First-principles data

| crystal | space group | functional | result | observed |
|---|---|---|---|---|
| tetragonal Cr₅Si₃ | I4/mcm | rev-vdW-DF2 | lattice constant a 9.040 Å; lattice constant c 4.559 Å | a = 9.16, c = 4.64 Å (tetragonal) |
| Cu6Sn5 | C2/c | DFT-r2SCAN | cohesive energy 3.59 eV per atom | - |
| Cd2SiO4 | Fddd | vdW-DF3-opt2 | elastic constant C33 269 GPa; elastic constant C44 21.3 GPa; elastic constant C66 39.5 GPa | - |
| orthorhombic Cs₂CdGe₃S₈ | P2₁2₁2₁ | vdW-DF-cx | calculated band gap 2.23 eV | band gap = 3.38 eV (orthorhombic) |